An ordered monolayer of the amine C4H11N (R-NH2 → RNH2*, R = butyl) on clean Co(0001) was studied in BEEF-vdW on rev-vdW-DF2 geometries (remark: this kind of calculation missed its lab check), where its SAM packing density with the lowest energy per adsorbate (3.81 vs 4.76 vs 5.44) equals 4.76 molecules/nm². An ordered monolayer of the amine C18H39N (R-NH2 → RNH2*, R = octadecyl) on bare (101)-oriented anatase TiO$_{2}$ substrate was studied in BEEF-vdW on rev-vdW-DF2 geometries (remark: this kind of calculation missed its lab check), where its SAM packing density with the lowest energy per adsorbate (2.58 vs 3.45 vs 5.17) equals 2.58 molecules/nm². An ordered monolayer of the amine C4H11N (R-NH2 → RNH2*, R = butyl) on HfO$_{2}$(-111) (monoclinic, clean surface) was studied in BEEF-vdW on rev-vdW-DF2 geometries (remark: this kind of calculation missed its lab check), where its surface density that minimises the energy per molecule, of the two values 2.29 and 4.58 equals 2.29 molecules/nm². An ordered monolayer of the carboxylic acid C7H6O2 (R-COOH → RCOO* + ½ H2, R = phenyl) on clean Ru(0001) was studied in optB88-vdW on rev-vdW-DF2 geometries (remark: this kind of calculation missed its lab check), where its SAM packing density with the lowest energy per adsorbate (3.17 vs 3.97 vs 4.54) equals 3.97 molecules/nm². Within r2SCAN+rVV10 on rev-vdW-DF2 geometries, an ordered monolayer of the amine C6H7N (R-NH2 → RNH2*, R = phenyl) on WO$_{3}$(001) (monoclinic, clean surface) (remark: this kind of calculation missed its lab check) is found to have a surface density that minimises the energy per molecule, of the two values 1.84 and 3.69 of 3.69 molecules/nm². Within rev-vdW-DF2, an ordered monolayer of the phosphonic acid C8H19O3P (R-PO(OH)2 → RPO3* + H2, R = octyl) on clean Cu(100) (remark: this kind of calculation missed its lab check) is found to have a SAM packing density with the lowest energy per adsorbate (3.94 vs 4.51 vs 5.26) of 3.94 molecules/nm². An ordered monolayer of the amine C18H39N (R-NH2 → RNH2*, R = octadecyl) on pristine α-Al$_{2}$O$_{3}$(0001) was studied in r2SCAN+rVV10 on rev-vdW-DF2 geometries (remark: this kind of calculation missed its lab check), where its SAM packing density with the lowest energy per adsorbate (2.56 vs 3.41 vs 5.11) equals 2.56 molecules/nm². An ordered monolayer of the phosphonic acid C18H39O3P (R-PO(OH)2 → RPO3H* + H*, R = octadecyl, H* on a surface anion) on bare Cu2O(111) was studied in r2SCAN+rVV10 on rev-vdW-DF2 geometries (remark: this kind of calculation missed its lab check; a non-stoichiometric surface may be more stable; at one density or more, not every molecule is bonded to the surface; at one density or more, protons moved, so the layer isn't quite the equation's product; at one density or more, includes a rearrangement of the surface), where its surface density that minimises the energy per molecule, of the two values 3.23 and 4.84 equals 3.23 molecules/nm². An ordered monolayer of the thiol C10H5F17S (R-SH → RS* + ½ H2, R = 1H,1H,2H,2H-perfluorodecyl) on clean W(110) was studied in rev-vdW-DF2 (remark: this kind of calculation missed its lab check), where its SAM packing density with the lowest energy per adsorbate (2.36 vs 2.83 vs 3.54) equals 2.36 molecules/nm². Within r2SCAN+rVV10 on rev-vdW-DF2 geometries, an ordered monolayer of the phosphonic acid C4H11O3P (R-PO(OH)2 → RPO3H* + ½ H2, R = butyl) on bare TiN(100) (remark: this kind of calculation missed its lab check) is found to have a SAM packing density with the lowest energy per adsorbate (3.2 vs 3.74 vs 4.48) of 4.48 molecules/nm². Within rev-vdW-DF2, an ordered monolayer of the phosphonic acid C6H7O3P (R-PO(OH)2 → RPO3* + H2, R = phenyl) on clean Mo(110) (remark: this kind of calculation missed its lab check) is found to have a SAM packing density with the lowest energy per adsorbate (3.58 vs 4.09 vs 4.77) of 3.58 molecules/nm².